Calculated properties

compound	symmetry	theory	remark	net spin moment [μB per atom]
BeZnGe2Sb4	I-42m	DFT-HSE06	-	0.00
aluminum antimonide AlSb	-	DFT-HSE06	-	0.00
hafnium tin oxide Hf3SnO8	Immm	r2SCAN+rVV10	-	0.00
AuAsS	P2_1/m	HSE06+D3	-	0.00
AgZn6Ga6 intermetallic	Immm	DFT-r2SCAN	-	0.00
thallium copper tin telluride Tl2Cu2SnTe4	Fmm2	DFT-HSE06	-	0.00
La2GeAs	Cmcm	DFT-r2SCAN	-	0.00
ZrAu intermetallic	Cmcm	optB86b-vdW	-	0.00
lanthanum zinc oxide La5Zn2O2	Ima2	r2SCAN+rVV10	-	0.00
silver beryllium tin telluride Ag2BeSnTe4	I-42m	DFT-r2SCAN	-	0.00
mercury zinc telluride Hg2ZnTe3	Cc	DFT-r2SCAN	-	0.00
rock salt SrO	Fm-3m	DFT-r2SCAN	-	0.00
cesium bismuth molybdenum oxide CsBiMo2O8	Pccm	DFT-r2SCAN	-	0.00
Al2Te4O11	P2_1/c	DFT-HSE06	-	0.00
ZrBi	Cmcm	rev-vdW-DF2	-	0.00
Ba3AsP2	P-62m	DFT-HSE06	-	0.00
ordered Hf0.25Zr0.75N	Pm-3m	DFT-r2SCAN	-	0.00
Ti8Al intermetallic	Cmcm	DFT-r2SCAN	-	0.00
cesium praseodymium cadmium telluride CsPrCdTe3	Cmcm	DFT-HSE06	4f moments left out	0.00
Co2Ir intermetallic	Cm	DFT-r2SCAN	-	1.44
Ba2Au3 intermetallic	Cmcm	DFT-r2SCAN	-	0.00
Co4Pd3	I4/mmm	DFT-r2SCAN	-	1.24
lutetium molybdenum oxide Lu2MoO6	C2/c	DFT-HSE06	-	0.00
potassium gallium antimonide KGaSb4	Pnma	DFT-r2SCAN	-	0.00
elpasolite Cs2NaHoCl6	-	r2SCAN+rVV10	4f moments left out	0.00
ψ-Au3In2	-	DFT-r2SCAN	-	0.00
NiV2O4(SeO3)2	P-1	r2SCAN+U	-	0.00
bismuth cadmium oxide BiCdO3	R3	DFT-r2SCAN	-	0.00
yttrium bismuth telluride Y4Bi3Te	I4/mmm	rev-vdW-DF2	-	0.00
MgZnSnO4	Imma	DFT-HSE06	-	0.00
NaIrIn5 intermetallic	P4/mmm	DFT-r2SCAN	-	0.00
Cu3Au7 intermetallic	P4/mmm	DFT-PBEsol	-	0.00